| Crystal | Symmetry | Theory | Remark | ΔHf [eV atom⁻¹] | expt. |
|---|---|---|---|---|---|
| Ba₂RuCdO₆ | No. 225 | HSE06 | - | -1.7 | - |
| SrHfO₃ | No. 99 | PBEsol | - | -3.5 | SrHfO3 (monoclinic): formation enthalpy -1827 kJ/mol |
| La₃Pt₂AuIn₃ | No. 189 | HSE06 | - | -1.0 | - |
| RuCo₄Al₅ | No. 123 | r2SCAN+rVV10 | - | -0.6 | - |
| La₄Zn₂Ga | No. 166 | PET-MAD-S 1.6 (machine-learned potential) | - | -0.3 | - |
| TaMo₃S₅Te₃ | No. 6 | r2SCAN+D3(BJ) | - | -0.8 | - |
| GdScP2 | R-3m | PBEsol | - | -1.6 | - |
| Ba₂SrRuSe₆ | No. 87 | r2SCAN | - | -1.3 | - |
| HfZrMoS₆ | No. 163 | PET-OMat-S (machine-learned potential) | doubtful: it includes the strain energy of another functional's geometry | -1.2 | - |
| MgGa₂O₄ | No. 64 | LAK | doubtful: it includes the strain energy of another functional's geometry | -2.4 | - |
| ordered Zn₀.₆Mg₀.₄S₀.₈Se₀.₂ | No. 119 | SevenNet-l3i5+D3(BJ) (machine-learned potential) | - | -1.1 | - |
| ZrGeSi₂O₈ | No. 143 | PBEsol | - | -2.6 | - |
| Fe₆CoPt₂Ru | No. 99 | SevenNet-0 (machine-learned potential) | - | -0.1 | - |
| MnFe5PtCo | Amm2 | GAM | - | -0.1 | - |
| CaZrIrAl | No. 216 | RPA@r2SCAN | - | -0.5 | - |
| NbIrGa5 | P4/mmm | PBEsol | - | -0.3 | - |